Simulation summary

Within PBEsol, a neutral C interstitial in Zr3Ta4C7 in P1 (42-atom cell, from the pure elements) is found to have an E_f of 3.66 eV. Within r²SCAN+D3(BJ)+SOC, the (001) facet of Zr-Ta-Nb compound ZrTa8Nb2 in C2/m (7.1 Å thick layer) is found to have an electron work function of 3.83 eV.